First-principles data

Q: What does r²SCAN give for B20 RuGe?
A: The lowest optical-branch frequency at the BZ center (negative for an imaginary mode) is 117.8 cm-1.

Task: estimate the revPBE0 result for RbKBr2 [Fm-3m, cubic] (at the lattice parameters of RbKCl2).
Answer: lowest optical-branch frequency at the BZ center (negative for an imaginary mode) 94.45 cm-1